Computed values

We ran r2SCAN+rVV10 on a 3-atom Rh cluster on TiN(111), with a full layer of O in the places of the next N (lowest form found, unreacted with the surface) (remark: this method missed its lab check; rests on an intact structure that is metastable against reacting with the surface; an idealized termination) and found that its binding energy per atom against isolated adatoms (positive if bound) is 0.55 eV, its energy to detach one atom as an isolated adatom is 1.27 eV, its energy per atom relative to the bulk metal is 2.91 eV and its binding energy per atom against free atoms (positive if bound) is 2.88 eV.